tetragonal MgTi11Si8 (P4/m, No. 83)
functional: r2SCAN
density of states N(E) averaged over approximately EF ± 0.4 eV: 0.683 states/eV per atom

trigonal W3NbS7Se (P3m1, No. 156)
functional: rev-vdW-DF2
density of states N(E) averaged over approximately EF ± 0.4 eV: 0.213 states/eV per atom

TiMo2C3 (P-6m2)
functional: PBE
density of states N(E) averaged over approximately EF ± 0.4 eV: 0.451 states/eV per atom

monoclinic ordered W0.5Mo0.5Te2 (P21/m, No. 11)
functional: PBE+D3(BJ)
remark: doubtful: the average over energy may be far from the value at the Fermi level itself, and can even change the other way
density of states N(E) averaged over approximately EF ± 0.4 eV: 0.339 states/eV per atom

orthorhombic Ti3Nb2VN6 (Amm2, No. 38), +3% biaxial strain in the (001) plane, other dimensions held
functional: r2SCAN
density of states N(E) averaged over approximately EF ± 0.4 eV: 0.470 states/eV per atom
E(ε) − E(0): 38.10 meV/atom
mean in-plane normal stress in the tension-positive convention: 19.70 GPa

orthorhombic MnFePtNi (Pmmm, No. 47), +2.4% biaxial strain in the (001) plane, other dimensions held
functional: LDA
density of states N(E) averaged over approximately EF ± 0.4 eV: 1.084 states/eV per atom
largest local magnetic moment (spin contribution): 2.890 Bohr magnetons
E(ε) − E(0): 18.89 meV/atom
mean in-plane normal stress in the tension-positive convention: 10.25 GPa

monoclinic MoV3O8 (Cm, No. 8), at 6 GPa
functional: PBEsol
density of states N(E) averaged over approximately EF ± 0.4 eV: 0.401 states/eV per atom

trigonal PtSb2 (P31m, No. 157), on the lattice of PtBi2
functional: r2SCAN+D3(BJ)
density of states N(E) averaged over approximately EF ± 0.4 eV: 0.414 states/eV per atom

orthorhombic ZrFe6Si6 (Cmmm, No. 65)
functional: LDA
density of states N(E) averaged over approximately EF ± 0.4 eV: 1.196 states/eV per atom
largest local magnetic moment (spin contribution): 1.037 Bohr magnetons

monoclinic HfTi2Nb3N6 (C2/m, No. 12), -2% uniaxial strain along [001]
functional: PBEsol
density of states N(E) averaged over approximately EF ± 0.4 eV: 0.417 states/eV per atom
E(ε) − E(0): 4.975 meV/atom
uniaxial stress (+ tensile, − compressive): -7.736 GPa

HfZr2TiSi8 (Cm), +2.25% shear strain between [001] and [010]
functional: PBE
density of states N(E) averaged over approximately EF ± 0.4 eV: 0.268 states/eV per atom
E(ε) − E(0): 2.778 meV/atom
τ_shear: 2.451 GPa

orthorhombic CrSb2 (Pnn2, No. 34), -2.4% uniaxial strain along [010]
functional: PBEsol
density of states N(E) averaged over approximately EF ± 0.4 eV: 0.374 states/eV per atom
largest local magnetic moment (spin contribution): 2.434 Bohr magnetons
E(ε) − E(0): 5.820 meV/atom
uniaxial stress (+ tensile, − compressive): -3.521 GPa
experiment: unstrained CrSb2 (phase not stated): ordered moment 1.94 μB (for Cr, 4 K, neutron diffraction)

WHf3O8 (C2/m), on the lattice of WTi3O8
functional: r2SCAN
density of states N(E) averaged over approximately EF ± 0.4 eV: 0.413 states/eV per atom

orthorhombic Na9Ga4 (Cmcm, No. 63), -1.5% biaxial strain in the (001) plane
functional: r2SCAN+D4
remark: doubtful
density of states N(E) averaged over approximately EF ± 0.4 eV: 0.391 states/eV per atom

Ta5MoC6 (C2/m)
functional: PBEsol
density of states N(E) averaged over approximately EF ± 0.4 eV: 0.345 states/eV per atom

hexagonal ordered W0.375Mo0.625N (P-6m2, No. 187), +0.75% uniaxial strain along [0001]
functional: PBEsol
density of states N(E) averaged over approximately EF ± 0.4 eV: 0.390 states/eV per atom
E(ε) − E(0): 1.188 meV/atom
uniaxial stress (+ tensile, − compressive): 5.211 GPa